DFT results

rhombohedral ordered PbSe0.5Te0.5 [R-3m], at 2 GPa / GFN1-xTB (tight binding) (remark: without LO-TO splitting) / top zone-centre optical mode 171 1/cm
trigonal WSeTe [P-3m1] / PBE (remark: doubtful: it includes the strain energy of another functional's geometry) / ΔEf -0.20 eV/atom
CrTiNbN3 [P-3m1], P-3m1 order with 33% unlike pairs / WC / net magnetic moment μ 0.37 μ_B/atom
monoclinic HfZr5N6 [Cm] / PBE (remark: doubtful: it includes the strain energy of another functional's geometry) / ΔEf -1.70 eV/atom
tetragonal ZnSn3O4 [P4mm], at 6 GPa / HSE06@PBE / calculated bandgap 0.50 eV
orthorhombic In3PAsSb [Imm2] / HSE06 / calculated min. direct gap 0.403 eV
tetragonal ordered Ru3Ge0.5Si0.5 [P4/mmm] / LDA / net magnetic moment μ 0.00 μ_B/atom
monoclinic ordered Zr0.5Ti0.5Se2 [P2/m], +1.5% biaxial strain in the (100) plane / PBEsol / average DOS within approximately ±0.2 eV of the Fermi level 0.150 states/eV per atom
cubic Li3TaTe4 [Pm-3m] / PBEsol / average DOS within approximately ±0.2 eV of the Fermi level 0.988 states/eV per atom
trigonal ordered Sn0.3125Ge0.6875 [P3m1] / PET-OMat-S (machine-learned potential) / V/N 27.8 Å³ per atom
cubic K2AgGaCl6 [Fm-3m] / PBE+D4 (remark: doubtful: it includes the strain energy of another functional's geometry) / ΔEf -1.43 eV/atom
rhombohedral ordered Ge0.7Si0.3 [R3m], +1.5% biaxial strain in the (0001) plane / PET-MAD-S 1.6 (machine-learned potential) / V/N 22.5 Å³ per atom
H2MnO2, sheet, -1% biaxial strain in its plane / PBEsol / lowest Γ-point phonon frequency excluding acoustic modes (imaginary reported as negative) 181.9 1/cm
monoclinic InTe [C2/m] / optB88-vdW / lowest Γ-point phonon frequency excluding acoustic modes (imaginary reported as negative) 44.86 1/cm
tetragonal HfSi3O8 [P-4m2] / SevenNet-0 (machine-learned potential) / V/N 20.1 Å³ per atom
ordered Ta0.5Nb0.5SSe, atomically thin sheet, -1% uniaxial strain along a shortest lattice vector / PET-OMat-S (machine-learned potential) / strain energy Es 0.716 meV per atom / uniaxial stress (tension positive) -0.711 N/m